First-principles data

| formula | symmetry | system | functional | generalized coordinate change ΔQ, charge states 0/-1 [amu^½ Å] | max. atomic displacement, 0/-1 [Å] |
|---|---|---|---|---|---|
| InGaZnO4 | P2/m | Zn on Ga's site, with its cations ordered, net spin 1 μB at charge 0 and 0 μB at charge -1 | DD-r²SCAN | 2.94 | 0.16 |